Q: What does MACE-MPA-0 (machine-learned potential) give for Ca4SnGeTe6 (C2/m) (remark: doubtful: the cell and its end members may not have kept one structure)?
A: The E_mix (ref. Ca2SnTe3 and Ca2GeTe3, both Immm) is -1.220 meV per atom.